DFT results

Q: What does r2SCAN+D3(BJ)-ATM give for MgBe2ZnSe3S [Cm]?
A: The hole effective mass (harmonic mean over directions) is 0.445 m_0, the highest phonon frequency at q = 0 for the cell used in the calculation is 527.1 cm-1 and the energy relative to the composition-weighted average of MgBe2ZnSe4 and MgBe2ZnS4 in their P-42m forms is 7.495 meV per atom.

Task: estimate the PBEsol result for CsSnF2Br [Cm].
Answer: hole effective mass (harmonic mean over directions) 0.845 m_0, Hill-averaged shear modulus G_H 4.02 GPa, Young's modulus E in the Hill approximation 10.65 GPa, Poisson's ratio (Hill) 0.326 and longitudinal wave velocity of the polycrystalline aggregate 1.939 km s⁻¹

Task: estimate the TASK result for KLaAg2I6 [R3] (remark: doubtful).
Answer: hole effective mass (harmonic mean over directions) 1.141 m_0

Task: estimate the r2SCAN result for LiTiPtAl [F-43m] (remark: doubtful).
Answer: hole effective mass (harmonic mean over directions) 1.168 m_0

Task: estimate the mBJ result for RbLaSeTe [R3m].
Answer: hole effective mass (harmonic mean over directions) 0.859 m_0

Task: estimate the r2SCAN result for MgCd2Zn3Se6 [Pmm2].
Answer: hole effective mass (harmonic mean over directions) 0.362 m_0

Q: What does GLLB-SC give for Ca2Ge2Te3Se [Pm]?
A: The hole effective mass (harmonic mean over directions) is 1.374 m_0.

Task: estimate the r2SCAN+rVV10 result for Pb2Sb2O7 [Imma].
Answer: hole effective mass (harmonic mean over directions) 1.625 m_0

Q: What does mTASK give for CaSnO2S [P4mm] (remark: doubtful)?
A: The hole effective mass (harmonic mean over directions) is 1.255 m_0.

Task: estimate the PBEsol result for RbNaSe [P4/nmm].
Answer: hole effective mass (harmonic mean over directions) 1.119 m_0, Hill-averaged shear modulus G_H 11.21 GPa, Young's modulus E in the Hill approximation 28.57 GPa, second-order elastic constant C11 39.55 GPa and second-order elastic constant C12 6.96 GPa

Task: estimate the rVV10 result for Na2AcYTeS3 [Pm] (remark: doubtful).
Answer: hole effective mass (harmonic mean over directions) 0.564 m_0

Task: estimate the r2SCAN result for Cu2CrS4 [P-42m] (remark: doubtful).
Answer: hole effective mass (harmonic mean over directions) 0.772 m_0

Q: What does PBEsol give for CuSn2GaO4 [C2/m]?
A: The hole effective mass (harmonic mean over directions) is 0.997 m_0, the Hill-averaged shear modulus G_H is 43.20 GPa, the Young's modulus E in the Hill approximation is 107.6 GPa, the Poisson's ratio (Hill) is 0.245 and the longitudinal wave velocity of the polycrystalline aggregate is 4.425 km s⁻¹.

Q: What does SCAN give for LiTiNO [Pmmn] (remark: doubtful)?
A: The hole effective mass (harmonic mean over directions) is 0.363 m_0.

Q: What does GLLB-SC give for defect chalcopyrite CdAl2Te4 [I-4]?
A: The hole effective mass (harmonic mean over directions) is 0.338 m_0.

Task: estimate the PBEsol result for RbKMg2As2 [P4mm].
Answer: hole effective mass (harmonic mean over directions) 0.599 m_0, Hill-averaged shear modulus G_H 17.94 GPa, Young's modulus E in the Hill approximation 44.08 GPa, second-order elastic constant C11 67.07 GPa and second-order elastic constant C12 8.59 GPa

Q: What does LDA give for K2CdSnS4 [I-4]?
A: The hole effective mass (harmonic mean over directions) is 0.683 m_0.

Q: What does mTASK give for Hg3PI3 [Pm]?
A: The hole effective mass (harmonic mean over directions) is 0.340 m_0.

Task: estimate the r2SCAN result for ScGa3Al4N8 [P3m1].
Answer: hole effective mass (harmonic mean over directions) 0.755 m_0

Q: What does r2SCAN give for La2YCuO6 [P2/m]?
A: The hole effective mass (harmonic mean over directions) is 2.309 m_0 and the highest phonon frequency at q = 0 for the cell used in the calculation is 639.8 cm-1.

Q: What does r2SCAN give for Pb3SnSSe3 [Cm] (remark: doubtful)?
A: The hole effective mass (harmonic mean over directions) is 0.185 m_0.

Q: What does PBEsol give for YCd2BiO6 [R3]?
A: The hole effective mass (harmonic mean over directions) is 3.219 m_0, the Hill-averaged shear modulus G_H is 55.01 GPa, the Young's modulus E in the Hill approximation is 146.0 GPa, the second-order elastic constant C11 is 237.4 GPa and the second-order elastic constant C12 is 126.5 GPa.

Q: What does PBEsol give for RbK2I3 [P-3m1]?
A: The hole effective mass (harmonic mean over directions) is 1.009 m_0, the Hill-averaged shear modulus G_H is 5.80 GPa, the Young's modulus E in the Hill approximation is 14.96 GPa, the second-order elastic constant C11 is 19.19 GPa and the second-order elastic constant C12 is 6.53 GPa.

Q: What does r2SCAN give for BeHg2Zn2S5 [R3m]?
A: The hole effective mass (harmonic mean over directions) is 0.424 m_0.